First-principles data

ScHf2S4 (Amm2) by r2SCAN => density 6.58 g/cc, signed distance to the hull of all other phases (positive above) 88 meV/atom, cohesive energy Ec 5.90 eV atom⁻¹, density of states at the Fermi level 0.38 per eV per atom
YMgAg (P-62m) by r2SCAN => density 5.21 g/cc, signed distance to the hull of all other phases (positive above) -23 meV/atom, cohesive energy Ec 3.19 eV atom⁻¹, density of states at the Fermi level 0.80 per eV per atom
Cd2AsI (I-42d) by r2SCAN+rVV10 => density 5.32 g/cc, signed distance to the hull of all other phases (positive above) 21 meV/atom, cohesive energy Ec 2.14 eV atom⁻¹
(SCl2)(I2) (P2/c) by rev-vdW-DF2 => density 3.54 g/cc, signed distance to the hull of all other phases (positive above) 82 meV/atom
tetragonal TiH2 by r2SCAN => density 3.85 g/cc, signed distance to the hull of all other phases (positive above) -65 meV/atom, density of states at the Fermi level 0.28 per eV per atom [measured: density 3.9 g/cm³ (tetragonal)]
ZrCl (R-3m) by r2SCAN+rVV10 => density 4.66 g/cc, signed distance to the hull of all other phases (positive above) -57 meV/atom, cohesive energy Ec 5.23 eV atom⁻¹, density of states at the Fermi level 0.23 per eV per atom
Bi2GeTe4 (P-3m1) by r2SCAN+rVV10 => density 6.87 g/cc, signed distance to the hull of all other phases (positive above) 41 meV/atom, cohesive energy Ec 2.92 eV atom⁻¹ [measured: Bi2GeTe4 (trigonal, R-3m): density 7.512 g/cm³ (calculated from X-ray cell)]
LiCuTe (P4/nmm) by r2SCAN+rVV10 => density 5.84 g/cc, signed distance to the hull of all other phases (positive above) 37 meV/atom, cohesive energy Ec 3.34 eV atom⁻¹
cubic BaF2 by r2SCAN => density 4.90 g/cc, signed distance to the hull of all other phases (positive above) -1458 meV/atom, cohesive energy Ec 5.45 eV atom⁻¹ [measured: density 4.83 g/cm³ (cubic, 298 K), cohesive energy 5.31 eV per atom (heats of formation)]
AcAgO2 (R-3m) by r2SCAN+rVV10 => density 7.26 g/cc, signed distance to the hull of all other phases (positive above) 91 meV/atom, cohesive energy Ec 5.50 eV atom⁻¹
K2Ta2WO9 (P31m) by r2SCAN => density 6.85 g/cc, signed distance to the hull of all other phases (positive above) 21 meV/atom, cohesive energy Ec 6.41 eV atom⁻¹
LaCu6O (Cmcm) by r2SCAN+rVV10 => density 7.72 g/cc, signed distance to the hull of all other phases (positive above) 139 meV/atom, cohesive energy Ec 4.66 eV atom⁻¹, density of states at the Fermi level 0.27 per eV per atom
Tl9Te7 (C2/m) by r2SCAN => density 8.39 g/cc, signed distance to the hull of all other phases (positive above) 23 meV/atom, cohesive energy Ec 2.46 eV atom⁻¹, density of states at the Fermi level 0.27 per eV per atom
TlPdPS4 (P42/mcm) by r2SCAN+rVV10 => density 3.94 g/cc, signed distance to the hull of all other phases (positive above) 34 meV/atom, cohesive energy Ec 3.64 eV atom⁻¹
La3AlCl2 (P4/mmm) by r2SCAN+rVV10 => density 4.00 g/cc, cohesive energy Ec 4.40 eV atom⁻¹, density of states at the Fermi level 0.491 per eV per atom
LiI3 (P-62m) by r2SCAN+D4 => density 4.13 g/cc, signed distance to the hull of all other phases (positive above) 108 meV/atom, density of states at the Fermi level 0.14 per eV per atom